Al₄Ba₃O₉ (space group R-3m, no. 166) was studied in PBEsol, where its lowest zone-centre optic mode frequency (negative when imaginary) equals 65.30 cm⁻¹, its direction-averaged optical dielectric constant equals 4.181, its static refractive index n(0) averaged over directions equals 2.045 and its birefringence (ne − no) equals 0.029.
MnSeF (space group P3m1, no. 156) (+2.25% shear strain between [11-20] and [1-100]) was studied in r2SCAN+rVV10, where its lowest zone-centre optic mode frequency (negative when imaginary) equals 144.2 cm⁻¹.
Cu₅Au₃ (space group Cmmm, no. 65) (at 9 GPa) was studied in PBEsol, where its lowest zone-centre optic mode frequency (negative when imaginary) equals 69.06 cm⁻¹.
BaCaGeBi (space group Pmmm, no. 47) was studied in PBEsol, where its lowest zone-centre optic mode frequency (negative when imaginary) equals 28.90 cm⁻¹.
AlCoMn₂ (space group F-43m, no. 216) (-3% biaxial strain in the (110) plane) was studied in r2SCAN (remark: doubtful: the run may have ended in a false, metastable or unconverged electronic or spin state), where its lowest zone-centre optic mode frequency (negative when imaginary) equals 160.7 cm⁻¹.
Within SevenNet-0 (machine-learned potential), ordered In₀.₅Al₀.₅P (space group P-4m2, no. 115) (at 0.5 GPa) is found to have a lowest zone-centre optic mode frequency (negative when imaginary) of 59.32 cm⁻¹.
AsPO₂F₆ (space group P-1, no. 2) was studied in r2SCAN+D3(BJ), where its lowest zone-centre optic mode frequency (negative when imaginary) equals 41.72 cm⁻¹.
Sr₃PBr₃ (space group Pm-3m, no. 221) was studied in PET-OMAD-S (machine-learned potential), where its lowest zone-centre optic mode frequency (negative when imaginary) equals 26.08 cm⁻¹.
InBSb₂ (space group P-4m2, no. 115) (-2% uniaxial strain along [100]) was studied in PET-OMat-S (machine-learned potential), where its lowest zone-centre optic mode frequency (negative when imaginary) equals 28.57 cm⁻¹.
Within r2SCAN, InTlCuAgTe₄ (space group I-4, no. 82) is found to have a lowest zone-centre optic mode frequency (negative when imaginary) of 33.79 cm⁻¹.
Cu6InSb (space group P-6m2) was studied in PBEsol, where its lowest zone-centre optic mode frequency (negative when imaginary) equals 82.73 cm⁻¹, its phonon contribution to the basal-plane electrical resistivity at 300 K equals 10.58 μΩ cm, its 300 K lattice-scattering resistivity along c equals 8.657 μΩ cm, its λep equals 0.330 and its electronic mean free path at T = 300 K equals 11.39 nm.
SnSTe (space group C2/m, no. 12) (-1.6% biaxial strain in the (100) plane) was studied in rev-vdW-DF2, where its lowest zone-centre optic mode frequency (negative when imaginary) equals 51.21 cm⁻¹.
ZnPb₂I₆ (space group P-31m, no. 162) (on the lattice of Pb2CdI6) was studied in HSE06+D3, where its lowest zone-centre optic mode frequency (negative when imaginary) equals 13.05 cm⁻¹.
AgMgBa (space group I4/mmm, no. 139) was studied in PET-MAD-S 1.6 (machine-learned potential), where its lowest zone-centre optic mode frequency (negative when imaginary) equals 58.57 cm⁻¹.
LaCaNaF₆ (space group P3, no. 143) was studied in PBEsol, where its lowest zone-centre optic mode frequency (negative when imaginary) equals 88.63 cm⁻¹.
CsAg2RhF6 (space group R-3) (-0.8% uniaxial strain along [11-20]) was studied in PBEsol, where its lowest zone-centre optic mode frequency (negative when imaginary) equals 41.24 cm⁻¹, its direction-averaged optical dielectric constant equals 3.302 and its static refractive index n(0) averaged over directions equals 1.817.
Within r2SCAN+D3(BJ), ordered In₀.₇₅Ga₀.₂₅Se₀.₅S₀.₅ (space group R3m, no. 160) (+3% uniaxial strain along [11-20], other dimensions held) is found to have a lowest zone-centre optic mode frequency (negative when imaginary) of 17.88 cm⁻¹.
Within LDA, HfSe (space group I4₁md, no. 109) (on the lattice of HfS) is found to have a lowest zone-centre optic mode frequency (negative when imaginary) of 132.5 cm⁻¹.
Within r2SCAN, ordered PbS₀.₂₅Se₀.₅Te₀.₂₅ (space group Cmmm, no. 65) is found to have a lowest zone-centre optic mode frequency (negative when imaginary) of 15.93 cm⁻¹.
Ca₂CN₂BrI (space group Cm, no. 8) was studied in PET-MAD-S 1.6 (machine-learned potential), where its lowest zone-centre optic mode frequency (negative when imaginary) equals 63.69 cm⁻¹.
AuBa₂As (space group Fm-3m, no. 225) (on the lattice of Ba2AuSb) was studied in PBEsol+D3(BJ), where its lowest zone-centre optic mode frequency (negative when imaginary) equals 51.70 cm⁻¹.
Within HSE12s, IrLiK₂Cl₆ (space group I4/m, no. 87) is found to have a lowest zone-centre optic mode frequency (negative when imaginary) of -80.38 cm⁻¹.
Within PET-OMAD-S (machine-learned potential), MoC (space group Cmcm, no. 63) is found to have a lowest zone-centre optic mode frequency (negative when imaginary) of 109.8 cm⁻¹.
Within r2SCAN, antiperovskite Mn₄N (space group Pm-3m, no. 221) (at 3 GPa) is found to have a lowest zone-centre optic mode frequency (negative when imaginary) of 182.8 cm⁻¹.